Calculated properties

Task: estimate the ωB97M-V//ωB97X-D3(BJ) result for the gas-phase protolysis SiH2Cl2 + HBr → SiHBrCl2 + H2.
Answer: κ_Eckart (highest TS, 100 °C) 1.6, κ_Eckart (highest TS, 200 °C) 1.3, κ_Eckart (highest TS, 300 °C) 1.2 and κ_Eckart (highest TS, 400 °C) 1.1

Q: What does ωB97M-V//ωB97X-D3(BJ) give for the gas-phase reaction SiHCl(CH3)2 + H2 → SiH2ClCH3 + CH4?
A: The κ_Eckart (highest TS, 100 °C) is 3.7, the κ_Eckart (highest TS, 200 °C) is 2.1, the κ_Eckart (highest TS, 300 °C) is 1.6 and the κ_Eckart (highest TS, 400 °C) is 1.4.

Q: What does ωB97M-V//ωB97X-D3(BJ) give for the gas-phase abstraction Ru(EtCp)(dmpd) + F → Ru(CH3C(CH2)CHC(CH2)CH2)(EtCp) + HF (dmpd: 2,4-dimethylpentadienyl)?
A: The κ_Eckart (highest TS, 100 °C) is 1, the κ_Eckart (highest TS, 200 °C) is 1, the κ_Eckart (highest TS, 300 °C) is 1 and the κ_Eckart (highest TS, 400 °C) is 1.

Q: What does ωB97M-V//ωB97X-D3(BJ) give for the gas-phase reaction VOCl3 + HCOOH → VO(HCOO)Cl2 + HCl?
A: The κ_Eckart (highest TS, 100 °C) is 1, the κ_Eckart (highest TS, 200 °C) is 1, the κ_Eckart (highest TS, 300 °C) is 1 and the κ_Eckart (highest TS, 400 °C) is 1.

Q: What does ωB97M-V//ωB97X-D3(BJ) give for the gas-phase abstraction WH2Cp2 + CF3 → WHCp2 + CHF3?
A: The κ_Eckart (highest TS, 100 °C) is 1, the κ_Eckart (highest TS, 200 °C) is 1, the κ_Eckart (highest TS, 300 °C) is 1 and the κ_Eckart (highest TS, 400 °C) is 1.

Q: What does ωB97M-V//ωB97X-D3(BJ) (ωB97X-V for some structures) give for the gas-phase reaction WCl6 + CH3CH2OH → W(CH3CH2O)Cl5 + HCl?
A: The κ_Eckart (highest TS, 100 °C) is 1.5, the κ_Eckart (highest TS, 200 °C) is 1.3, the κ_Eckart (highest TS, 300 °C) is 1.2 and the κ_Eckart (highest TS, 400 °C) is 1.1.

Task: estimate the ωB97M-V//ωB97X-D3(BJ) result for the gas-phase ligand exchange SiH2(CH3)(N(CH3)2) + AlH3 → SiH3N(CH3)2 + AlH2(CH3).
Answer: κ_Eckart (highest TS, 100 °C) 1, κ_Eckart (highest TS, 200 °C) 1, κ_Eckart (highest TS, 300 °C) 1 and κ_Eckart (highest TS, 400 °C) 1

Task: estimate the ωB97M-V//ωB97X-D3(BJ) result for the gas-phase reaction HfCp2Cl2 + cyclo[OSiH2OSiH2OSiH2] → Hf(OSiH2OSiH2OSiH2(cyclo[CHCHCHCHCH]))CpCl2 (second reactant: a molecular model of a siloxane ring of three Si; surface modeled: silica) (remark: another of the model's groups binds in the highest saddle, which may lie too low).
Answer: κ_Eckart (highest TS, 100 °C) 1, κ_Eckart (highest TS, 200 °C) 1, κ_Eckart (highest TS, 300 °C) 1 and κ_Eckart (highest TS, 400 °C) 1

Task: estimate the ωB97M-V//ωB97X-D3(BJ) result for the reaction Co(CH2CHCH2)(CO)3(g) + SiHCl3(g) → Co(SiCl3)(CO)3(g) + CH3CHCH2(g).
Answer: κ_Eckart (highest TS, 100 °C) 1.4, κ_Eckart (highest TS, 200 °C) 1.2, κ_Eckart (highest TS, 300 °C) 1.2 and κ_Eckart (highest TS, 400 °C) 1.1

Task: estimate the ωB97M-V//ωB97X-D3(BJ) result for the gas-phase abstraction Ru(cymene)(chd) + CH3 → Ru(cyclo[CH2CHCHCHCHCH])(cymene) + CH4 (chd: 1,3-cyclohexadiene, cymene: p-cymene).
Answer: κ_Eckart (highest TS, 100 °C) 5.3, κ_Eckart (highest TS, 200 °C) 2.7, κ_Eckart (highest TS, 300 °C) 2 and κ_Eckart (highest TS, 400 °C) 1.6

Q: What does ωB97M-V//ωB97X-D3(BJ) give for the gas-phase ligand exchange ReF6 + SiH(CH3)3 → ReHF5 + SiF(CH3)3?
A: The κ_Eckart (highest TS, 100 °C) is 1, the κ_Eckart (highest TS, 200 °C) is 1, the κ_Eckart (highest TS, 300 °C) is 1 and the κ_Eckart (highest TS, 400 °C) is 1.

Task: estimate the ωB97M-V//ωB97X-D3(BJ) result for the gas-phase protolysis Al(CH3)2(OH) + H2O → Al(CH3)(OH)2 + CH4.
Answer: κ_Eckart (highest TS, 100 °C) 1, κ_Eckart (highest TS, 200 °C) 1, κ_Eckart (highest TS, 300 °C) 1 and κ_Eckart (highest TS, 400 °C) 1

Task: estimate the ωB97M-V//ωB97X-D3(BJ) result for the gas-phase silylation Ti(CH3)2Cp2 + SiH4 → Ti(SiH3)(CH3)2Cp + CpH.
Answer: κ_Eckart (highest TS, 100 °C) 1, κ_Eckart (highest TS, 200 °C) 1, κ_Eckart (highest TS, 300 °C) 1 and κ_Eckart (highest TS, 400 °C) 1

Q: What does ωB97M-V//ωB97X-D3(BJ) give for the gas-phase reaction of RhCl3 with CH3C(O)OH to form Rh(CH3C(O)O)Cl2 by proton transfer and HCl elimination?
A: The Eckart tunneling correction factor for the highest transition state on the singlet pathway at 100 °C is 1, the Eckart tunneling correction factor for the highest transition state on the singlet pathway at 200 °C is 1, the Eckart tunneling correction factor for the highest transition state on the singlet pathway at 300 °C is 1 and the Eckart tunneling correction factor for the highest transition state on the singlet pathway at 400 °C is 1.